compound, symmetry, method, magnetic moment [μB per atom]
monoclinic indium telluride chloride, C2/m, optB86b-vdW, 0.00
trigonal Tl₃NbO₄, P3̄, r²SCAN+rVV10, 0.00
cubic TcH₂, Fm3̄m, DFT (r2SCAN), 0.00
trigonal Zr₃Rh₂IrBi₃, P3m1, r²SCAN+rVV10, 0.00
rhombohedral BiMgI₂, R3̄m, rev-vdW-DF2, 0.00
triclinic NbP₃O₁₀, P1̄, DFT (r2SCAN), 0.00
hexagonal SrNi₃Ge₂, P6₃/mmc, r²SCAN+rVV10, 0.00
B2 lithium aluminide, -, DFT (r2SCAN), 0.00
BaSrCd2S4, Pmc21, DFT (r2SCAN), 0.00
orthorhombic BaCa₂Au₄, Immm, DFT (r2SCAN), 0.00
Bi2Te3, P-3m1, r²SCAN+D4, 0.00
orthorhombic potassium tetrahydridozincate, Pnma, rev-vdW-DF2, 0.00
Na5Ca5Au2O4, R-3m, DFT (r2SCAN), 0.00
cubic Ti₂NbIn, Fm3̄m, DFT (r2SCAN), 0.00
rhombohedral diyttrium carbide, R3̄m, DFT (PBEsol), 0.13
rhombohedral Li₂Pd₂Bi, R3̄m, DFT (r2SCAN), 0.00